Calculated properties

According to r²SCAN, CdI2-type HfS2 has a valence band edge slope dE_v/dT at 300 K with fixed lattice parameters of 0.09 meV/K, a VBM ZPR (fixed lattice) of 67 meV and a valence band edge shift at 300 K (fixed lattice) of 79 meV.

At the r²SCAN level, Ba(PF6)F in P-1 shows a temperature derivative of the conduction band minimum energy at 300 K without thermal expansion of -0.99 meV/K, a conduction band edge shift due to zero-point motion in a fixed cell of -364 meV and a phonon-induced CBM shift at T = 300 K in a fixed cell of -569 meV.

At the r²SCAN level, zinc-blende GaP shows a temperature derivative of the conduction band minimum energy at 300 K without thermal expansion of -0.20 meV/K, a conduction band edge shift due to zero-point motion in a fixed cell of -37 meV and a phonon-induced CBM shift at T = 300 K in a fixed cell of -77 meV.

At the r²SCAN level, monoclinic Cu2ZnSiTe2S2 in C2, No. 5 shows a valence band edge slope dE_v/dT at 300 K with fixed lattice parameters of 0.03 meV/K, a VBM ZPR (fixed lattice) of 16 meV and a valence band edge shift at 300 K (fixed lattice) of 19 meV.

According to r²SCAN, tetragonal SrCu2O2 in I4_1/amd, No. 141 has a valence band edge slope dE_v/dT at 300 K with fixed lattice parameters of 0.17 meV/K, a VBM ZPR (fixed lattice) of 79 meV and a valence band edge shift at 300 K (fixed lattice) of 108 meV.

According to r²SCAN, orthorhombic HfGeTe4 in Cmc2_1, No. 36 has a temperature derivative of the conduction band minimum energy at 300 K without thermal expansion of -0.13 meV/K, a conduction band edge shift due to zero-point motion in a fixed cell of -15 meV and a phonon-induced CBM shift at T = 300 K in a fixed cell of -44 meV.

At the r²SCAN level, monoclinic SrTaF7 in P2_1/m, No. 11 shows a valence band edge slope dE_v/dT at 300 K with fixed lattice parameters of 1.29 meV/K, a VBM ZPR (fixed lattice) of 504 meV and a valence band edge shift at 300 K (fixed lattice) of 744 meV.

At the r²SCAN level, tetragonal Cd2TeSe in P-4m2, No. 115 shows a valence band edge slope dE_v/dT at 300 K with fixed lattice parameters of 0.18 meV/K, a VBM ZPR (fixed lattice) of 25 meV and a valence band edge shift at 300 K (fixed lattice) of 67 meV.

According to r²SCAN, triclinic SrSiO3 in P-1, No. 2 has a valence band edge slope dE_v/dT at 300 K with fixed lattice parameters of 0.84 meV/K, a VBM ZPR (fixed lattice) of 459 meV and a valence band edge shift at 300 K (fixed lattice) of 619 meV.

According to r²SCAN, tetragonal Ag2GaBS4 in I-4, No. 82 has a valence band edge slope dE_v/dT at 300 K with fixed lattice parameters of 0.10 meV/K, a VBM ZPR (fixed lattice) of 47 meV and a valence band edge shift at 300 K (fixed lattice) of 61 meV.

At the r²SCAN level, triclinic FeSi4P4 in P1, No. 1 shows a temperature derivative of the conduction band minimum energy at 300 K without thermal expansion of -0.14 meV/K, a conduction band edge shift due to zero-point motion in a fixed cell of -41 meV and a phonon-induced CBM shift at T = 300 K in a fixed cell of -63 meV.

According to r²SCAN, alpha-Li7VN4 has a valence band edge slope dE_v/dT at 300 K with fixed lattice parameters of 0.12 meV/K, a VBM ZPR (fixed lattice) of 159 meV and a valence band edge shift at 300 K (fixed lattice) of 174 meV.

According to r²SCAN, orthorhombic Ba3TeSe2 in Immm, No. 71 has a valence band edge slope dE_v/dT at 300 K with fixed lattice parameters of 0.32 meV/K, a VBM ZPR (fixed lattice) of 59 meV and a valence band edge shift at 300 K (fixed lattice) of 129 meV.

According to r²SCAN, beta-NaFeO2-type ZnGeN2 has a temperature derivative of the conduction band minimum energy at 300 K without thermal expansion of -0.15 meV/K, a conduction band edge shift due to zero-point motion in a fixed cell of -87 meV and a phonon-induced CBM shift at T = 300 K in a fixed cell of -111 meV.

According to r²SCAN, monoclinic MgInF5 in C2/c, No. 15 has a temperature derivative of the conduction band minimum energy at 300 K without thermal expansion of -0.68 meV/K, a conduction band edge shift due to zero-point motion in a fixed cell of -268 meV and a phonon-induced CBM shift at T = 300 K in a fixed cell of -393 meV.

According to r²SCAN, monoclinic Rb6AlSb3 in P2_1/m, No. 11 (remark: The slope is steeper than 3 meV/K, far beyond any that we have tested, so it's doubtful; By 300 K the gap moves by over half of itself, which is too much for a theory of second order) has a valence band edge slope dE_v/dT at 300 K with fixed lattice parameters of 0.75 meV/K, a VBM ZPR (fixed lattice) of 61 meV and a valence band edge shift at 300 K (fixed lattice) of 254 meV.

According to r²SCAN, BaAg2SnS4 in I222 has a temperature derivative of the conduction band minimum energy at 300 K without thermal expansion of -0.45 meV/K, a conduction band edge shift due to zero-point motion in a fixed cell of -68 meV and a phonon-induced CBM shift at T = 300 K in a fixed cell of -170 meV.

At the r²SCAN level, monoclinic BeP2 in C2/c, No. 15 shows a temperature derivative of the conduction band minimum energy at 300 K without thermal expansion of -0.12 meV/K, a conduction band edge shift due to zero-point motion in a fixed cell of -49 meV and a phonon-induced CBM shift at T = 300 K in a fixed cell of -67 meV.

According to r²SCAN, monoclinic AgCd2GaSe2S2 in Cm, No. 8 has a valence band edge slope dE_v/dT at 300 K with fixed lattice parameters of 0.10 meV/K, a VBM ZPR (fixed lattice) of 37 meV and a valence band edge shift at 300 K (fixed lattice) of 54 meV.

According to r²SCAN, Sc6WO12 in R-3 has a valence band edge slope dE_v/dT at 300 K with fixed lattice parameters of 0.36 meV/K, a VBM ZPR (fixed lattice) of 269 meV and a valence band edge shift at 300 K (fixed lattice) of 324 meV.

At the r²SCAN level, orthorhombic AgScSe2 in P2_12_12_1, No. 19 shows a valence band edge slope dE_v/dT at 300 K with fixed lattice parameters of 0.12 meV/K, a VBM ZPR (fixed lattice) of 30 meV and a valence band edge shift at 300 K (fixed lattice) of 54 meV.

According to r²SCAN, cubic Mg2Ge has a temperature derivative of the conduction band minimum energy at 300 K without thermal expansion of -0.13 meV/K, a conduction band edge shift due to zero-point motion in a fixed cell of -26 meV and a phonon-induced CBM shift at T = 300 K in a fixed cell of -51 meV.

At the r²SCAN level, orthorhombic BaTi4O9 in Pmmn, No. 59 shows a temperature derivative of the conduction band minimum energy at 300 K without thermal expansion of -0.14 meV/K, a conduction band edge shift due to zero-point motion in a fixed cell of -255 meV and a phonon-induced CBM shift at T = 300 K in a fixed cell of -275 meV.

According to r²SCAN, In2S3 in R-3c has a temperature derivative of the conduction band minimum energy at 300 K without thermal expansion of -0.05 meV/K, a conduction band edge shift due to zero-point motion in a fixed cell of -31 meV and a phonon-induced CBM shift at T = 300 K in a fixed cell of -39 meV.

At the r²SCAN level, monoclinic Ba2Zn2AsPO in Cm, No. 8 shows a valence band edge slope dE_v/dT at 300 K with fixed lattice parameters of 0.15 meV/K, a VBM ZPR (fixed lattice) of 51 meV and a valence band edge shift at 300 K (fixed lattice) of 78 meV.

At the r²SCAN level, BeSiP2 in I-42d shows a valence band edge slope dE_v/dT at 300 K with fixed lattice parameters of 0.14 meV/K, a VBM ZPR (fixed lattice) of 48 meV and a valence band edge shift at 300 K (fixed lattice) of 72 meV.

At the r²SCAN level, monoclinic Dy2O3 in C2/m, No. 12 shows a temperature derivative of the conduction band minimum energy at 300 K without thermal expansion of -0.34 meV/K, a conduction band edge shift due to zero-point motion in a fixed cell of -229 meV and a phonon-induced CBM shift at T = 300 K in a fixed cell of -281 meV.

According to r²SCAN, cubic Ba2PdHfO6 in Fm-3m, No. 225 has a temperature derivative of the conduction band minimum energy at 300 K without thermal expansion of -0.20 meV/K, a conduction band edge shift due to zero-point motion in a fixed cell of -194 meV and a phonon-induced CBM shift at T = 300 K in a fixed cell of -219 meV.

At the r²SCAN level, rhombohedral NaSmTe2 in R-3m, No. 166 shows a valence band edge slope dE_v/dT at 300 K with fixed lattice parameters of 0.17 meV/K, a VBM ZPR (fixed lattice) of 36 meV and a valence band edge shift at 300 K (fixed lattice) of 73 meV.

At the r²SCAN level, monoclinic ScGa3N4 in Cm, No. 8 shows a temperature derivative of the conduction band minimum energy at 300 K without thermal expansion of -0.20 meV/K, a conduction band edge shift due to zero-point motion in a fixed cell of -89 meV and a phonon-induced CBM shift at T = 300 K in a fixed cell of -125 meV.

According to r²SCAN, cubic Ga7AlAs8 in F-43m, No. 216 has a valence band edge slope dE_v/dT at 300 K with fixed lattice parameters of 0.15 meV/K, a VBM ZPR (fixed lattice) of 23 meV and a valence band edge shift at 300 K (fixed lattice) of 56 meV.

At the r²SCAN level, trigonal MgHgS2 in P3m1, No. 156 shows a temperature derivative of the conduction band minimum energy at 300 K without thermal expansion of -0.09 meV/K, a conduction band edge shift due to zero-point motion in a fixed cell of -36 meV and a phonon-induced CBM shift at T = 300 K in a fixed cell of -49 meV.